Computed values

At the r²SCAN+rVV10 level, ordered Mg0.25Hg0.75Te in I-42m shows a bulk elastic modulus of 42 GPa.
At the DFT-r2SCAN level, Mn3Ni12Cu in P4/mmm shows a bulk elastic modulus of 195 GPa.